First-principles data

* H solute diffusion in the bcc Nb lattice: RPBE (remark: the same calculation in r2SCAN missed its lab check) migration barrier of the interstitial H 0.15 eV
* isolated Zr adatom at the A-type step (square microfacet) of Co(0001): transition-state theory on r2SCAN+rVV10 with RPBE's prefactor (remark: this method missed its lab check on barriers; only a scale, as the barrier is under 3 kT) rate per path of hopping along the step's foot (25 °C) 8.9e+10 s⁻¹, rate per path of hopping along the step's foot (100 °C) 1.6e+11 s⁻¹, rate per path of hopping along the step's foot (250 °C) 3.1e+11 s⁻¹, rate per path of hopping along the step's foot (400 °C) 4.4e+11 s⁻¹
* α-cristobalite SiO2(101) at a hydroxyl coverage of 4.9 nm⁻² (one OH per silanol Si), reaction Ge-O-H* + Ti(OMe)4 → Ge-O-Ti(OMe)3* + MeOH (next cycle's ligand exchange; following O-H* + GeCl4 → O-GeCl3* + HCl and then O-GeCl3* + H2O → O-GeCl2(OH)* + HCl and then O-GeCl2(OH)* + H2O → O-GeCl(OH)2* + HCl and then O-GeCl(OH)2* + H2O → O-Ge(OH)3* + HCl; the grafted Ge is bonded to one O of the surface), 1.63 nm² supercell: HSE06-D3(BJ)//r2SCAN+rVV10 with a ωB97M-V cluster correction (remark: not checked against measurements) adsorption energy before reaction (negative if bound) -1.50 eV, reaction energy (from the separated reactants to the separated products) -0.83 eV, reaction energy (from the separated reactants to the adsorbed products, before desorption) -1.49 eV, desorption energy of the gaseous product 0.66 eV
* the reaction Ru(C6H6)(chd)* + O* → Ru(chd)* + cyclo[CH(O)CHCHCHCHCH]* on Ru(10-11), chd: 1,3-cyclohexadiene: optB88-vdW//rev-vdW-DF2 (remark: this method puts whole depositions too far uphill; an adsorbate's ring lies on the surface, and has nearly left its metal) reaction energy (each species adsorbed separately) -2.09 eV
* Ru(CO)5* → Ru(CO)4* + CO* on Al-terminated RuAl(100) with 6.2 CH3 nm⁻² preadsorbed, surface cell area 1.61 nm²: r2SCAN+rVV10//rev-vdW-DF2 (remark: the same calculation in rev-vdW-DF2 missed its lab check on clean surfaces' barriers) activation barrier from the adsorbed reactant 0.93 eV, energy of the transition state relative to the gas-phase reactant -0.14 eV, energy of the transition state less that on the clean surface, both relative to the gas 1.66 eV
* the reaction TiCpCl* → TiCl* + (Cp)* on Si/Ti-terminated Ti5Si3(0001): harmonic transition-state theory on RPBE//rev-vdW-DF2 (remark: the program warned about an electronic state; the saddle has no imaginary mode on a rigid slab) log10 of the forward rate constant in s⁻¹ (200 °C) 4.1, log10 of the forward rate constant in s⁻¹ (300 °C) 5.7, log10 of the forward rate constant in s⁻¹ (400 °C) 6.8, log10 of the backward rate constant in s⁻¹ (300 °C, per site at unit coverages) 7.3
* Si in Fd-3m, V on Si's site at the coherent twin boundary on (111), charge +1: r²SCAN (remark: not checked against measurements; the charge may not stay on the guest; the cell has no gap, so the charge may not stay on the guest) segregation energy (on the site nearest the fault plane, negative if bound) 0.020 eV, segregation energy (on the lowest site near the fault, negative if bound) -0.014 eV
* GaN, Sc-Zn pair (Sc_Ga–Zn_Ga), charge 0, spin 1/2, about Cs symmetry, nucleus: Ga with 4 N at 1.94 to 1.95 Å, 4.43 Å from the atom with the most spin, mean of 2 alike: DD-PBE0 on HSE06 geometries (remark: the isotropic part lacks core polarization) isotropic ⁶⁹Ga hyperfine coupling a -11.7 MHz, axial ⁶⁹Ga hyperfine coupling b (A∥ = a + 2b) 0.82 MHz
* m-HfO2, F-Sr pair (F_O–Sr_Hf), charge 0, spin 1/2, on the O site with 3 Hf at a mean 2.08 Å, about C1 symmetry, nucleus: Hf with 7 O at 2.03 to 2.27 Å, 3.91 Å from the atom with the most spin: r2SCAN on HSE06 geometries (remark: this charge is never the stable one; the isotropic part lacks core polarization) isotropic ¹⁷⁷Hf hyperfine coupling a 5.71 MHz, axial ¹⁷⁷Hf hyperfine coupling b (A∥ = a + 2b) 3.50 MHz
* ZnO, Cu-Si pair (Cu_Zn–Si_Zn), charge +2, spin 1/2, about C1 symmetry, nucleus: Zn with 4 O at 1.96 to 2.00 Å, 3.18 Å from the atom with the most spin: DD-PBE0 on HSE06 geometries quadrupole coupling eQVzz/h of ⁶⁷Zn 4.83 MHz, net spin on the atom (in its Voronoi cell) 0.005 electrons
* AlH3(N(CH3)3) adsorbed on Al/Co-terminated CoAl(110) precovered with 14.3 Al per nm², surface cell area 0.91 nm²: RPBE//rev-vdW-DF2 (remark: the same calculation in rev-vdW-DF2 missed its lab check on clean surfaces) adsorption energy (negative if bound) -0.99 eV
* pristine hexagonal-phase La2O3(0001) slab after HCl adsorption at 0.8 per nm², 1.20 nm² surface cell: HSE06//r2SCAN+rVV10 highest occupied level of the slab's upper half (relative to vacuum) -6.70 eV, lowest unoccupied level of the slab's upper half (relative to vacuum) -1.48 eV
* an As dangling bond (backed by one As, one Ga and one In) near the interface of Al2O3 on As-terminated In0.5Ga0.5As(001), 1.4 Å into the In0.5Ga0.5As from interface 2, the lower As-terminated (001) face of In0.5Ga0.5As against Al2O3, total charge 0, reaction: among the atoms of As• + H2S, a step that forms As-S: RPBE (remark: one path at one site in one model; a more direct path may be much lower; a doubtful saddle; no saddle lies above both ends; not checked against measurements) energy of the transition state relative to the neutral dangling bond alone and H2S in the gas 0.86 eV
* otherwise H-covered Ge(110), reaction Si2Cl6(g) → Si2Cl5* + Cl* (dissociative adsorption) at two bonded surface atoms (bare Ge and bare Ge), 1.36 nm² cell: r2SCAN+rVV10 (remark: not checked against measurements) adsorption energy before reaction (negative if bound) -0.45 eV, reaction energy (from the separated reactants to the product) -1.45 eV
* InAl3P4 in P-43m, Pt on the Al site, alloy with ordered site occupancies: r²SCAN distance from the Pt atom to its nearest neighbour, P (charge +2) 2.33 Å, displacement of the Pt atom from the lattice site (charge +2) 0.01 Å, distance from the Pt atom to its nearest neighbour, P (charge +1) 2.34 Å, displacement of the Pt atom from the lattice site (charge +1) 0.05 Å, distance from the Pt atom to its nearest neighbour, P (charge 0) 2.35 Å, displacement of the Pt atom from the lattice site (charge 0) 0.10 Å
* bare CoSi2(111), ending in a Si-Co-Si trilayer, F atom (in FS; bonded to S) of reacted SF4 (split into FS (on Co and Si) and 3 × F (on Si)), coverage 0.91 per nm²: r2SCAN ΔSCF on r2SCAN+rVV10 geometries (remark: not checked against measurements; other products may be lower) core-level F 1s binding-energy shift (relative to F bonded to S in gaseous SF4, a mean over 4 such atoms, after adding the adsorbate-free surface's work function) -4.31 eV, initial-state part of the F 1s shift (relative to F bonded to S in gaseous SF4, a mean over 4 such atoms, after adding the adsorbate-free surface's work function) -0.49 eV, final-state (screening) part of the F 1s shift (relative to F bonded to S in gaseous SF4, a mean over 4 such atoms, after adding the adsorbate-free surface's work function) -3.82 eV
* H-terminated Si0.5Ge0.5(100)-(2×1) with one H per dimer atom, etch step (*Ge)2(*SiH)Ge• + C2F6(g) → (*Ge)2(*SiH)GeF + CF3(CF2)(g) (the dangling bond taking F from C2F6), 1.22 nm² surface cell: r2SCAN+rVV10 (remark: its k-points omit Γ, so the gap may be too wide; one random arrangement of the alloy) highest occupied level of the slab (before the step, relative to vacuum) -4.99 eV, lowest unoccupied level of the slab (before the step, relative to vacuum) -4.10 eV, highest occupied level of the slab (after the step, with any gaseous product gone, relative to vacuum) -5.38 eV
* In-Ga-O in the amorphous phase (In:Ga at. ratio 1:2), O atom (bonded to 2 In and 1 Ga; 2.82 Å from the defect) at an O vacancy (charge 0; the missing O was bonded to 1 In and 2 Ga; nearest metals In at 1.7 Å, Ga at 1.8 Å, Ga at 2.8 Å, Ga at 3.1 Å and In at 3.3 Å): r²SCAN (remark: not checked against measurements; a learned potential made the glass; includes a lasting rearrangement of the glass; with the core hole its sign may differ) initial-state O 1s binding-energy shift (relative to its element's mean in the defect-free film) -0.01 eV, initial-state O 1s binding-energy shift (relative to the same atom without the defect) 0.25 eV
* a single Na adatom on W(110): r2SCAN+rVV10 distance to the nearest W atom (at the easiest hop's saddle) 3.15 Å, height above the clean surface's outermost atom (at the easiest hop's saddle) 2.82 Å, Bader charge (at the easiest hop's saddle) 0.83 e, magnitude of its Hirshfeld spin moment (at the easiest hop's saddle) 0.00 μB
* β-Si3N4 in P63/m, C on Si's site next to Hf on Si's site, charge -3, spin 1/2, about C1 symmetry, nucleus: Hf with 5 N at 2.03 to 2.32 Å, part of the defect, 3.17 Å from the atom with the most spin: HSE net spin on the atom (in its Voronoi cell) 0.064 electrons, net p spin on the atom (in its PAW sphere) 0.004 electrons, net d spin on the atom (in its PAW sphere) 0.049 electrons
* beta-Ga2O3, Cr on the Ga site, Ga octahedral site, q=+1, 2 unpaired spins: r²SCAN distance from Cr to O (the nearest O) 1.86 Å, stretching force constant between Cr and O (the nearest O) 8.2 eV/Å², distance from Cr to O (the 2nd to 3rd nearest O) 1.88 Å, stretching force constant between Cr and O (the 2nd to 3rd nearest O) 5.2 eV/Å², distance from Cr to O (the 4th nearest O) 1.97 Å, stretching force constant between Cr and O (the 4th nearest O) 3.9 eV/Å²
* SiH4* → SiH3* + H* on Si-terminated Mo3Si(110) with 17.7 Si/nm² preadsorbed, surface cell area 1.35 nm²: harmonic transition-state theory on RPBE//rev-vdW-DF2 (remark: the saddle has no imaginary mode on a rigid slab; the search may have missed a lower arrangement of the layer) log10 of the reaction probability per collision from the gas (300 °C) -12.0
* MgZn3Se4 in P-43m, Y on the Mg site, alloy with ordered site occupancies: r2SCAN with HSE06 band edges + a hydrogenic model with r2SCAN's band mass (remark: the host's gap may be too narrow; this method missed its lab check) transition level above valence band (+1/0) 2.61 eV, transition level below conduction band (+1/0) 0.03 eV
* lone Al adatom on 1.5% biaxially compressed Ir(111): RPBE (remark: the same calculation in r2SCAN+rVV10 missed its lab check on metal adatoms) adsorption energy from the free atom (negative if bound) -3.821 eV
* In-Ga-Zn oxide (amorphous, 1:3:2 metal atomic ratio), Zn atom (bonded to 4 O and 1 H; to 5 O without the defect; 2.11 Å from the defect) at an O vacancy with one H 2.5 Å away (charge -1; as H on metal; the missing O was bonded to 2 In, 1 Ga and 1 Zn; the metals nearest to the vacant site are In at 1.8 Å, In at 1.9 Å, Ga at 2.3 Å, Zn at 2.5 Å and Zn at 3.7 Å): r²SCAN (remark: not checked against measurements; a learned potential made the glass; metals trap two of the electrons, and in HSE06 such forms are almost never as stable as charge +1; without the cell's charged background, about 0.2 eV higher per unit of positive charge; with the core hole its sign may differ) initial-state Zn 1s binding-energy shift (relative to its element's mean in the defect-free film) 0.14 eV, initial-state Zn 1s binding-energy shift (relative to the same atom without the defect) 0.20 eV
* dissociation of adsorbed Ni(CH2CHCH2)(CH2CHCH) into adsorbed Ni(CH2CHCH2) and CH2CHCH on the Al-terminated NiAl(100) surface: optB88-vdW//rev-vdW-DF2 (remark: this method puts whole depositions too far uphill) reaction energy (each species adsorbed separately) -0.42 eV
* substitutional F at the O site in low-density amorphous InGaZnO4 (ρ = 5.24 g/cm³), O site, d(Ga–O) = 1.84, 1.84 Å and d(Zn–O) = 2.04 Å in the defect-free cell: HSE06 (relaxed in HSE06) (remark: a learned potential made the glass; not checked against measurements; one site in one model) Fermi level, counted upwards from the conduction band minimum, at which the ion takes two electrons and parts into a neutral O vacancy and a distant ion (charge +1) 0.17 eV
* wurtzite ZnO with Na on 16.7% of the cation sites and In on 16.7% of the cation sites, stress-free, one quasi-random Zn32Na8In8O48 cell, uniform polarization reversal through the layered hexagonal structure: r2SCAN+rVV10 (remark: not checked against measurements) switching barrier 27.6 meV per formula unit, energy of the reversed state relative to the start, with the dopants left in place -6.2 meV per formula unit, spontaneous polarization (half the charge switched along c) 74.3 μC/cm²
* amorphous phase of Ti72Si18C10, from a melt-quench simulation: GGA-PBEsol (remark: a learned potential made the glass) density 4.53 g/cm³
* In2O3(111) (bixbyite, hydroxylated, bridging OH: 3.4 nm⁻²), O atom (in HO2; bonded to O, and to 2 In of the surface) of the adsorbed product of the step OH* + H2O2 → OOH* + H2O, adsorbate coverage of 0.56 per nm²: r2SCAN on r2SCAN+rVV10 geometries (remark: the product may have lower forms; less sure, as electrons probably drifted into a level that the hole pulls down) Bader charge of O (with the core hole, counting its charge) -0.34 e, adsorbate's gain of Bader electrons with the core hole (which overstates the charge transfer) 0.46
* HfZrO4 in Pc, Al on Hf's site next to C on O's site, polar orthorhombic phase, Hf and Zr in alternate (001) planes, charge 0, spin 1/2, on the O site with 2 Hf and 1 Zr at a mean 2.11 Å, about C1 symmetry: DD-PBE0 on HSE06 geometries net spin on all the Al atoms 0.01 electrons, net spin on all the C atoms 0.75 electrons, net spin on all the Hf atoms 0.02 electrons, net spin on all the O atoms 0.20 electrons, net spin on all the Zr atoms 0.02 electrons
* bare AlN (10-10) substrate, surface Al atom (bonded to 3 N, and to Cl of the adsorbate; level with the adsorbate-free surface's top heavy atom; one of 2 alike) beside reacted Si2Cl6 (split into Cl4Si2 (on Al and N) and 2 × Cl (on Al)), adsorbate coverage of 1.08 per nm²: r2SCAN ΔSCF on r2SCAN+rVV10 geometries (remark: its lab check passed, but had no case like this; its calibration, in a metal, may not carry over; other products may be lower) core-level Al 2p3/2 binding energy (from the vacuum level of the adsorbate-free surface, calibrated to one measured line) 79.26 eV